PW91 gives Sr2CrReO6 (space group Fm-3m) (remark: doubtful) a density of states within about 0.4 eV of the Fermi energy of 0.229 states/eV per atom, a spin polarisation near the Fermi level of -89.04 % and a largest local spin magnetic moment μ<sub>spin</sub> of 2.322 μB.

HSE06@PBE predicts that rutile MgF<sub>2</sub> (space group No. 136) (+1.5% biaxial strain in the (001) plane) has a computed largest eigenvalue gap in the neighborhood of the Fermi level of 8.991 eV and a computed energy of the lowest unoccupied state relative to the highest occupied state of 8.991 eV. Experimentally, unstrained MgF2 (P42/mnm) has an optical gap of 11.8 eV (single crystal).